YbBi2O4I (P4/mmm)
functional: TM
density of states within about 0.4 eV of the Fermi level: 0.567 states/eV per atom

Ni5Al (P-62m), Hg substituting for Al, 1 in 6
functional: r2SCAN+rVV10
density of states within about 0.4 eV of the Fermi level: 1.064 states/eV per atom
spin polarisation near the Fermi level: -58.96 %
net spin moment of the cell: 14.22 μB
largest spin moment on one atom: 0.598 μB

Ti6TaMoCu4 (I4/mmm)
functional: LDA
density of states within about 0.4 eV of the Fermi level: 1.228 states/eV per atom

antiperovskite Co$_{3}$PdN, neutral N vacancy defect, supercell size: 40 atoms
functional: HSE06
density of states within about 0.4 eV of the Fermi level: 0.235 states/eV per atom
spin polarisation near the Fermi level: -37.13 %
net spin moment of the cell: 50.19 μB
largest spin moment on one atom: 2.324 μB